1. RuSb/3C-SiC (100) Schottky junction: r2SCAN with HSE06 band edges (remark: this method failed its lab check) Schottky barrier to the conduction band 0.56 eV, Schottky barrier to the valence band 1.66 eV
2. anti-ThCr2Si2-type La2BiO2 (101) contact to monoclinic niobium pentoxide (001): r2SCAN+rVV10 with HSE06 band edges (remark: this method failed a lab check: a barrier's change between two metals on one substrate) Schottky barrier to the conduction band 0.27 eV, Schottky barrier to the valence band 3.84 eV